DFT results

tetragonal Zn$_2$Ni$_3$W (P4/mmm, #123) by r2SCAN → formation energy -0.14 eV atom⁻¹
tetragonal MoZr$_2$Mg (P4/mmm, #123), (110) slab, 9.6 Å slab by HSE12s → mean density of states in a window of roughly ±0.2 eV centred on E$_F$ 0.989 states/eV per atom